First-principles data

When the aqueous cleavage of the Si-Ge bond of Si(OH)2-Ge on an edge of a ten-atom cage cut from silicon and capped with H, as on a (100) face, with Si elsewhere (a cluster model of SiGe) by water (associative reaction in pure water with 3 more waters included explicitly) is calculated with LC-ωPBE-D3(BJ)/SMD//B3LYP-D4 (remark: this method missed its lab check), the Gibbs energy change ΔG for forming the prereaction complex from the separated reactants at 25 °C is 8.3 kJ/mol, the Gibbs free energy change at 25 °C from the separated reactants to transition state 1 (Si-O bond-forming step) is 53.6 kJ/mol, the Gibbs energy change from the separated reactants to the first intermediate (adduct) at 25 °C is 51.2 kJ/mol, the relative Gibbs energy of TS2 (Si-Ge cleavage and H transfer, 25 °C, separated reactants = 0) is 68.0 kJ/mol, the Gibbs free energy of the second intermediate (bond cleaved, new group on the central atom) relative to the separated reactants at 25 °C is 65.5 kJ/mol and the free energy at 25 °C of the third activated complex (2 hydrogen transfers) with the separated reactants taken as zero is 61.5 kJ/mol. We ran rev-vdW-DF2 on an ordered monolayer of the alcohol C12H26O (R-OH → RO* + ½ H2, R = dodecyl) on uncoated RuAl(110) substrate (5.32 × 10¹⁴ molecules/cm², 2 per cell) (remark: this kind of calculation missed its lab check; r2SCAN+rVV10's magnetism here may be an artefact; such changes were mostly too negative) and found that its Φ_coated − Φ_uncoated is -2.18 eV.